Computed values

- Pd2Ag5 (C2/m), neutral Ag vacancy (site 3 of 3), 28-atom cell, Ag-rich: HSE06 (remark: doubtful: it includes the strain energy of another functional's geometry) E_form 1.02 eV
- Fe1 Mn1 O6 Sr2 (#123), neutral Sr vacancy (VSr), 40-site supercell, all Δμ = 0 relative to the elemental phases: r2SCAN E_form 9.24 eV
- CsAg3Br6 (P1), neutral Ag vacancy (6-fold site), 30-atom cell: r2SCAN mean outward displacement of first-shell atoms from the defect site 0.006 Å, max. displacement of host atoms 0.636 Å
- Ga2 Pd1 Rh1 Sc4 (#166), Y-on-Sc substitution (YSc) (next to 4 Ga, 3 Pd and 1 Rh), on 1 of 16 sublattice sites: r2SCAN energy of substitution 0.24 eV
- Al3 Ga1 In1 Sb5 (#8), Sn-on-Sb substitution (SnSb) (next to 3 Al and 1 In), with 10% tin: r2SCAN lattice parameter along the a axis 22.96 Å, b-axis length 4.422 Å, cell length c 6.230 Å, mean dopant–neighbour distance over the 4 closest atoms 2.684 Å, relative change in volume per atom 0.064 %
- Ta1 V2 W3 (#123): r2SCAN DOS within ~0.2 eV of EF 0.798 states/eV per atom
- Mo1 Nb1 S8 W2 (#44), Sb-on-W substitution (SbW), on 1 of 4 sublattice sites: rVV10 energy of substitution 4.68 eV
- P4 Pd2 Sr1 (#139): r2SCAN lattice parameter along the a axis 6.927 Å, cell length c 5.656 Å, crystal density 5.193 g/cc, nearest-neighbor distance averaged over all atoms 2.386 Å, average bond length from P to its 4 closest atoms 2.282 Å